Calculated properties

Calculations on Ga2SiTe5 (space group Cmc21) with r2SCAN+rVV10 yield an average volume per atom of 31.5 Å^3/atom. Calculations on orthorhombic Sr2Nb2O5 (space group #72) with DFT-r2SCAN yield a calculated density of 5.72 g/cm3, an energy relative to the most stable decomposition products of 44 meV atom⁻¹, a cohesive energy per atom of 6.28 eV atom⁻¹ and a total density of states (TDOS) at EF of 0.24 per eV per atom. With rev-vdW-DF2, we obtain for triclinic AuPS4 (space group #2) an interchain binding energy of 101 meV/Å and an E_chain − E_bulk per unit length (free chain vs. most stable solid) of 101 meV/Å. Calculations on a (010) slab of β-CaB4O7 with DFT-r2SCAN yield a surface formation energy of 0.95 J/m². Calculations on cubic NdPd3H4 (space group #223) with r2SCAN+rVV10 yield a formation energy of -0.40 eV atom⁻¹. With DFT-r2SCAN, we obtain for a (100) slab of tetragonal ThCr2Si2C (space group #123) a surface formation energy of 1.83 J/m². Calculations on orthorhombic Ca2NiMoO6 (space group #36) with r2SCAN+U yield a calculated density of 3.54 g/cm3 and an energy relative to the most stable decomposition products of 174 meV atom⁻¹. Calculations on orthorhombic AlGeBO5 (space group #58) with DFT-r2SCAN yield a total magnetic moment per atom of 0.00 μB per atom. Calculations on hexagonal ordered Zr0.5Ti0.5O (space group #174) with DFT-r2SCAN yield a total magnetic moment per atom of 0.00 μB per atom. With r2SCAN+rVV10, we obtain for trigonal PdIn2SiSe6 (space group #144) a formation energy of -0.47 eV atom⁻¹. Calculations on cubic CsTlGe2Te3 (space group #198) with DFT-HSE06 yield a calculated minimum direct energy gap of 1.74 eV and a calculated Eg^SOC of 1.45 eV. Calculations on TaTcSb (space group F-43m) with DFT-r2SCAN yield a calculated density of 11.08 g/cm3, a cohesive energy per atom of 5.64 eV atom⁻¹ and a total density of states (TDOS) at EF of 1.325 per eV per atom. Calculations on ScCo2Ga (space group Fm-3m) (no spin) with DFT-r2SCAN yield an average volume per atom of 12.9 Å^3/atom. Calculations on rhombohedral CuFe2S4 (space group #160) (double counting: fixed, kelvin: 600) with PBEsol+DMFT at 600 K with a fixed double counting, paramagnetic yield a paramagnetic DMFT band gap of 0.0 eV, an effective mass enhancement from dynamical mean-field theory of 2.00, an electronic specific heat coefficient γ per formula unit from dynamical mean-field theory of 38.6 mJ/(mol K²), a maximum persistent local magnetic moment along one axis in the paramagnetic state (DMFT) of 1.00 Bohr magnetons and a largest DMFT instantaneous local moment m_inst along the spin quantisation axis of 1.86 Bohr magnetons. With r2SCAN+rVV10, we obtain for tetragonal Mg2SnPBr3 (space group #129) an average volume per atom of 27.4 Å^3/atom. With DFT-r2SCAN, we obtain for tetragonal ZrTi2Ni3As (space group #129) (remark: the magnetic order is undecided) a total magnetic moment per atom of 0.00 μB per atom.